Simulation summary

- Ga2Al3N3P2 (space group R3m), at 5 GPa: r²SCAN density of states within about 0.2 eV of the Fermi level 0.063 states/eV per atom
- In3GaSe3S (space group R3m), +3% shear strain between [1-100] and [0001]: r2SCAN+D3(BJ) (remark: without LO-TO splitting) highest zone-center phonon frequency 278 cm-1
- tetragonal SnZrBa2O6 (space group #123): GGA-PBEsol mean electron effective mass 0.31 m_e
- tetragonal Ni4Cr (space group #87): r2SCAN+rVV10 formation energy 0.1 eV/atom